Calculated properties

Q: What does HSE06 give for Co₂FeGe in Pm-3m (remark: doubtful)?
A: The spin polarisation in the vicinity of the Fermi level is 56.17 %.

Task: estimate the PBEsol result for Cd substituting for Mg in Mg2ScNi9 in R-3m (1 in 6).
Answer: ΔE_sub 0.54 eV

Q: What does r2SCAN give for H substituting for O in rutile VO2 in P42/mnm (1 in 16)?
A: The electronic DOS in a window of about ±0.4 eV centered on the Fermi energy is 0.405 states/eV per atom, the spin polarisation in the vicinity of the Fermi level is 99.83 %, the total spin moment per cell is 9 μ_B and the maximum site-projected spin moment is 1.147 μ_B.

Q: What does PET-OMat-S+D3(BJ) (machine-learned potential) give for SnPt₃S₄Se₄ in Cm (remark: without LO-TO splitting)?
A: The top zone-centre optical mode is 330 cm⁻¹.